Calculated properties

| Formula | Symmetry | Method | Remark | Nb$_4$N$_3$–Nb$_4$C$_3$ mixing energy (I4/mmm endmembers as reference) [meV per atom] |
|---|---|---|---|---|
| Nb$_8$CN$_5$ | C222 | DFT-PBEsol | doubtful: it includes the strain energy of another functional's geometry | 1.976 |